Computed values

Within PBE+D3, Ag substituting for Si in GeSiO4 (space group Cmmm) (1 in 4) is found to have a substitution energy of 9.6 eV.

Experiment gives bulk Ga2O3 (β, C2/m) an optical gap of 4.7 eV (single crystal, (100) face, UV transmission). Within HSE06@PBE, β-gallium oxide(100) surface (17.9-Å-thick slab) is found to have a calculated band gap of 4.0 eV.

Within GGA-PBEsol, the (11-20) surface of Ga2PAs (space group P3m1) (3.9 Å film) is found to have an ionization energy of 5.7 eV.

Within PET-OMAD-S (machine-learned potential), the Ag_Zn defect (next to 3 Se and 1 Te) in ordered ZnSe₀.₅Te₀.₅ (space group P3m1) (sublattice concentration 1/18) is found to have a substitution energy of 1.1 eV.

L10 PtPd (space group P4/mmm) was studied in GGA-PBE, where its volume equals 15 Å³/atom.

Within PBE+D3(BJ), a free-standing 2D crystal of ordered W₀.₂₅Mo₀.₇₅S₂ (space group Cm) (2-layer) (remark: doubtful) is found to have an electron affinity of 4.1 eV.

Within r²SCAN, Mg₅Li (space group P6̄2m) (remark: doubtful: it includes the strain energy of another functional's geometry) is found to have an energy of mixing from Mg and Li in the P63/mmc structure of -24.43 meV/atom.

The V_O× defect (site 4 of 6) in Zn₅MgO₆ (space group P3m1) (36-site supercell, all Δμ = 0 relative to the elemental phases) was studied in GGA-PBE (remark: doubtful: it includes the strain energy of another functional's geometry), where its formation energy equals 3.4 eV.

Within GGA-PBEsol, the Nb_Ta× defect in ordered Ta₀.₅Nb₀.₅C (space group Pmma) (32 atoms/cell) is found to have a mean outward shift of the defect site's first shell of neighbours of 0.005 Å and a largest shift of a host atom of 0.005 Å.

A sheet of YBr3 (space group C2/m) (3 layers) was studied in PBE+D3(BJ) (remark: doubtful), where its hole mass (harmonic mean over directions) equals 1.921 m_e.

ordered Hf₀.₅Ti₀.₅Si₂(110) surface (space group F222) (8.5-Å-thick slab) was studied in GGA-PBEsol, where its work function equals 4.2 eV.

Within LDA, Al₂Ga₄N₃P₃ (space group Cm) (remark: doubtful) is found to have a density of states within about 0.4 eV of the Fermi level of 0.029 states/eV per atom.